First-principles data

r2SCAN predicts that an In atom (neighbours O at 2.15, 2.21, 2.25, 2.30 and 2.48 Å; H at 1.76 Å; nearest metal Zn at 2.91 Å; 1.76 Å from the defect) at an O vacancy holding two H (charge 0; as two H on metals; the missing O was bonded to 2 Ga and 1 Zn; nearest metals Ga at 1.7 Å, Ga at 1.9 Å, Zn at 3.4 Å, In at 3.9 Å and Ga at 4.1 Å) in underdense amorphous InGaZnO$_{4}$ of density 5.24 g/cm³ (remark: not checked against measurements; a learned potential made the glass; with the core hole its sign may differ) has an initial-state ΔBE(In 1s) vs. the In mean in the defect-free film of 0.10 eV and a change in the atom's initial-state In 1s binding energy on introducing the defect of -0.45 eV.